Computed values

Compound  Case  Functional  Remark  log10[k(250 °C)/s⁻¹] for the adsorbed precursor state reacting  lg of the reactive collision probability at the surface at 250 °C
a-HfO2 with an OH site density of 6.7 sites/nm²  reaction O-H* + HfCl4 → O-HfCl3* + HCl at a full inhibitor layer of methanethiol (bound by MeSH + OH* → CH3S* + H2O; 3.3 per nm²), less one molecule per cell,, 1.19 nm² cell, gas at 10 Pa  transition-state theory on ωB97M-V//r2SCAN+rVV10  not checked against measurements; from a constrained structure, not a true saddle; one patch of a glass that a learned potential made; with estimated vibrations  2.0  0.0